{"formula": "BrILu2O", "sg": "C2/m, monoclinic", "xc": "rev-vdW-DF2", "volume [Å³ per atom]": 25.7}
{"formula": "Ni2Rh5Ti", "sg": "I4/mmm, tetragonal", "xc": "r2SCAN meta-GGA", "density of states within about 0.2 eV of the Fermi level [states/eV per atom]": 1.243}
{"formula": "CGaTa2", "sg": "R-3m, rhombohedral", "xc": "r2SCAN+SOC", "remark": "doubtful: it includes the strain energy of another functional's geometry", "formation energy [eV per atom]": -0.50}
{"formula": "HfO6TaY", "sg": "P-31c, trigonal", "xc": "SOGGA11", "bulk modulus [GPa]": 137}
{"formula": "Al2As2Ga3N3", "sg": "Cm, monoclinic", "xc": "optB88-vdW", "remark": "doubtful: it includes the strain energy of another functional's geometry", "formation energy [eV per atom]": -0.59}
{"formula": "BiF6NS2", "sg": "Cmmm, orthorhombic", "case": "+2.25% shear strain between [100] and [010]", "xc": "revPBE0", "calculated band gap [eV]": 3.67}
{"formula": "CoGePtSi", "sg": "Pm, monoclinic", "xc": "SevenNet-0 (machine-learned potential)", "volume [Å³ per atom]": 14.1}
{"formula": "Al2NbTi3", "sg": "P4/mmm, tetragonal", "xc": "r2SCAN-L", "density of states within about 0.2 eV of the Fermi level [states/eV per atom]": 0.851}
{"formula": "MgCd4S4Se", "sg": "Imm2", "xc": "DFT (PBEsol)", "remark": "without LO-TO splitting", "highest zone-center phonon frequency [cm⁻¹]": 348}
{"formula": "Fr4Mg2OSe3", "sg": "Cm, monoclinic", "xc": "mTASK", "mean electron effective mass [electron masses]": 0.31}
{"formula": "AgNbPd", "sg": "I4mm, tetragonal", "xc": "r2SCAN meta-GGA", "mean Fermi velocity [10⁵ m/s]": 1.960}
{"formula": "CeCoNiSb2", "sg": "P4/nmm", "case": "on the lattice of CeCoNiAs2", "xc": "DFT (PBEsol)", "mean distance to the nearest neighbour [Å]": 2.469, "mean distance from the Sb site to its first shell of neighbours [Å]": 2.357}